Q: What does r²SCAN give for a near-interface Si dangling bond (three N neighbours) with an extra O, Si3N4 on polar-face GaN (Si3N4/GaN interface #2 (N-polar, (000-1)), 1.0 Å on the amorphous Si3N4 side) (remark: one site in one model; one charge is only metastable; a lower structure may be missing; the passivant also bonds to other atoms; the same calculation in HSE06 missed its lab check)?
A: The 0/-1 CTL relative to the GaN VBM is 0.17 eV.

Task: estimate the HISS result for vacant Ga site near the interface of pseudomorphic Al0.5Ga0.5N on GaN(0001) (in Al0.5Ga0.5N, 1.6 Å from interface 1 (GaN (0001), Ga face, against Al0.5Ga0.5N), 4 N first neighbours) (remark: one site in one model; a metastable level in HSE06; the defect moves or rebonds away from this site; a broken-symmetry spin state; the same calculation in HSE06 missed its lab check).
Answer: +2/+1 CTL relative to the GaN VBM 0.35 eV

Q: What does HSE give for a Ga vacancy near the interface of an Al2SiO5 layer on a GaN(0001) substrate (1.5 Å into the GaN from interface 2 (N-face (000-1) GaN against Al2SiO5), site bonded to 4 N) (remark: one site in one model; not converged with the cell's size; this method missed its lab check)?
A: The -2/-3 CTL relative to the GaN VBM is 2.98 eV, the depth of the (-2/-3) level below the GaN conduction band minimum is 0.23 eV, the Fermi level above the amorphous Al2SiO5 VBM at which charge states -2 and -3 have equal formation energy is 3.93 eV and the (-2/-3) charge transition level below the CBM of amorphous Al2SiO5 is 1.79 eV.

Task: estimate the HSE result for a near-interface Ga dangling bond (three N neighbours) with an extra S, SiO2 on polar-face GaN (depth 0.7 Å in the GaN, Ga-polar (0001) face against SiO2, interface 1) (remark: one site in one model; one charge is only metastable; a lower structure may be missing; the passivant also bonds to other atoms; the passivant doesn't stay bonded at the defect; the defect moves or rebonds away from this site; includes a wider rearrangement of the stack; its rebonding leaves an atom further out short of a bond; its depth differs with its charge; this method missed its lab check).
Answer: +4/+3 CTL relative to the GaN VBM -2.35 eV